[r2SCAN] MoMn (Cmme, orthorhombic): ΔHf = 0.07 eV/atom
[r2SCAN+U] HfTi2O5 (C2/c, monoclinic): ΔHf = -3.39 eV/atom
[r2SCAN] VMoAlGe3 (C2, monoclinic): ΔHf = -0.17 eV/atom
[r2SCAN] Cr4AlC3 (P63/mmc, hexagonal): ΔHf = -0.02 eV/atom
[r2SCAN] CaTiSe2 (R-3m): ΔHf = -1.70 eV/atom
[r2SCAN] Gd2IrO5 (P21/c, monoclinic): ΔHf = -2.62 eV/atom
[r2SCAN] Cu2Au4O3 (Pm, monoclinic): ΔHf = -0.30 eV/atom
[r2SCAN] CaIrGe2 (Cmcm, orthorhombic): ΔHf = -0.62 eV/atom
[r2SCAN+rVV10] TeSeO (P-1, triclinic): ΔHf = -0.55 eV/atom
[r2SCAN+rVV10] HfZrSnO6 (P-1): ΔHf = -3.15 eV/atom
[r2SCAN] Si3O4 (C222): ΔHf = -2.38 eV/atom
[r2SCAN+U] SrMn(CO3)2 (P63/mmc, hexagonal): ΔHf = -1.88 eV/atom
[r2SCAN] Fe2AlB2 (I41/amd): ΔHf = -0.31 eV/atom
[r2SCAN] Na2La2TaV3O12 (C2, monoclinic): ΔHf = -2.98 eV/atom
[r2SCAN] BaLa2Ga2As4 (P21/c): ΔHf = -1.23 eV/atom
[r2SCAN] Mg2Ta8VBe36C28 (P4/mmm, tetragonal): ΔHf = -0.34 eV/atom